{"formula": "H-terminated Si(100)-(2×1) (one H per dimer atom)", "case": "Cl atom (in Cl2P; bonded to P; one of 2 alike) of reacted PCl3 (split into Cl2P (on Si) and Cl (on Si)), coverage = 0.85/nm2", "xc": "HSE06 ΔSCF on r²SCAN+rVV10 geometries", "remark": "not checked against measurements; other products may be lower", "Cl 2p3/2 binding energy minus that of Cl bonded to P in gaseous PCl3 [eV]": -2.26}
{"formula": "SiCl4 adsorbed on bare Ge(100), with buckled dimers (p(2×2))", "case": "coverage 0.78 per nm², intact", "xc": "HSE06-D3//r²SCAN+rVV10", "remark": "the same calculation in r2SCAN+rVV10 missed its lab check; at best metastable, as a reacted form is lower in r2SCAN+rVV10", "adsorption energy (negative if bound) [eV]": -0.63}
{"formula": "isolated O⁰–Rb⁰ atom pair", "case": "lowest state identified, atoms colliding head-on, vs. initial relative kinetic energy", "xc": "scalar-relativistic PBE0", "remark": "not checked against measurements", "distance of closest approach at 1000 eV [Å]": 0.4239, "distance of closest approach at 3000 eV [Å]": 0.2746}
{"formula": "amorphous-phase InGaZnO4", "case": "O atom (bonded to 2 In, 1 Ga and 1 Zn; 3.70 Å from the defect) at an O vacancy (charge +2; the missing O was bonded to 2 In and 1 Ga; nearest metals In at 2.3 Å, Ga at 2.9 Å, In at 3.0 Å, Ga at 3.7 Å and Ga at 3.8 Å)", "xc": "DFT-r2SCAN", "remark": "such values missed their lab check; a learned potential made the glass; the sign means little, as η is near 1", "electric quadrupole coupling constant C_Q of the O-17 nucleus [MHz]": 2.65, "asymmetry parameter of the nuclear quadrupole interaction": 0.98}
{"formula": "rutile germanium dioxide", "sg": "P4_2/mnm", "case": "nitrogen at an interstitial site (N(i))", "xc": "G0W0 from r²SCAN + r²SCAN relaxation energies", "remark": "a lower state may be missing; the host's gap may be too narrow; not converged with the cell's size; not checked against measurements", "(1+/0) donor level above the valence band [eV]": 1.71, "(0/1-) acceptor level above the valence band [eV]": 3.36}
{"formula": "amorphous Al2O3 surface bearing 7.2 OH groups per nm²", "case": "Mo(CO)6 adsorbed on a full inhibitor layer of methanesulfonic acid (bound by MeSO3H + OH* → CH3SO3* + H2O; 3.6 per nm²), less one molecule per cell,, surface cell area 1.11 nm², p = 10 Pa", "xc": "transition-state theory on ωB97M-V//r²SCAN+rVV10", "remark": "not checked against measurements; one patch of a glass that a learned potential made; the slab has a lower form; with estimated vibrations", "base-10 logarithm of the equilibrium fractional coverage of the intact adsorbate at 250 °C, without reactions": -5.3}
{"formula": "bare Cu(111)", "case": "intact adsorbed GaMe, coverage 1.14 per nm²", "xc": "r²SCAN on r²SCAN+rVV10 geometries", "post-adsorption work function φ [eV]": 4.33}
{"formula": "transition state of oxygen in-diffusion at the silicon-terminated CoSi2(111) surface", "case": "the most weakly bound atom of an adsorbed layer of 10.1 O atoms/nm² (5 per cell), with the others left on the surface, between its most stable site up to 2.58 Å deep and that 2.58 to 5.16 Å deep", "xc": "rev-vdW-DF2", "remark": "the layer reconstructs the surface, and other reconstructions may be lower; the saddle leads to a state with a displaced host atom", "maximum displacement d_max of any host atom in response to all O in the supercell [Å]": 2.21, "E_strain of the host lattice (whole cell, due to all O atoms) [eV]": 5.42}